DFT results

When the aqueous cleavage of the In-O bond of [In(OH)3-OSi(OH)3]⁻ (a cluster model of a silicate of In) by H2O2 (keeping its O-O bond) (plus 3 explicit H2O, etchant conc. 1 M, route beginning with attachment of the incoming group to the metal) is calculated with PBE0-D3(BJ)/SMD//B3LYP-D4 (remark: this method missed its lab check; includes the metal's uptake of water; the metal may hold too few waters; forms with a further bridge, which can be much lower, were left out), the ΔGRC relative to isolated reactants (T = 25 °C) is -12.5 kJ/mol, the ΔG_TS1 relative to the sum of the isolated reactants (In–O bond making, T = 25 °C) is -1.8 kJ/mol, the G_rel of the 1st intermediate (intact bond, new metal-bound group other than H2O, T = 25 °C, referenced to separated reactants) is -3.6 kJ/mol, the free energy of the second transition state (2 hydrogen transfers) with respect to the isolated reactants at 25 °C is 20.5 kJ/mol, the relative Gibbs energy ΔG of INT2 (bond uncleaved, incoming non-water group bound to the metal, 25 °C, separated reactants as zero) is 18.3 kJ/mol and the ΔG(TS3, In–O cleavage) vs. separated reactants at 25 °C is 24.0 kJ/mol.